Simulation summary

At the r2SCAN+U level, CaLaTi₂O₆ (P2) shows a distance to the next valence band of its spin of 0.00 eV.
According to r2SCAN, CuGeO₃ (R3̄) has a distance to the next valence band of its spin of 0.00 eV.
At the r2SCAN+rVV10 level, Hg₂MnTe₃ (P3m1) shows a distance to the next valence band of its spin of 0.00 eV.
According to r2SCAN+rVV10, TcH₃C₂O₂Cl₂ (P1̄) has a distance to the next valence band of its spin of 0.01 eV.
At the r2SCAN+U level, FeScF6 (Fm-3m) shows a distance to the next valence band of its spin of 0.00 eV.
According to r2SCAN+U, SrNi2V2O8·2H2O (C2/m) has a distance to the next valence band of its spin of 0.48 eV.
At the r2SCAN+rVV10 level, Mn₂Ga₂Se₅ (P3̄m1) shows a distance to the next valence band of its spin of 0.44 eV.
At the r2SCAN level, Sr₂YF₈ (P1̄) shows a distance to the next valence band of its spin of 0.00 eV.
According to r2SCAN, Li3MnTi2Se6 (P-1) has a distance to the next valence band of its spin of 0.21 eV.
According to r2SCAN, Sr₂AgF₈ (Immm) has a distance to the next valence band of its spin of 0.02 eV.
At the r2SCAN+U level, MgIn₆WO₁₂ (P1̄) shows a distance to the next valence band of its spin of 0.06 eV.
At the r2SCAN+rVV10 level, C₁₄H₂₀CoSi₂ (P2₁) shows a distance to the next valence band of its spin of 0.00 eV and a distance to the valence top of the other spin of 1.41 eV.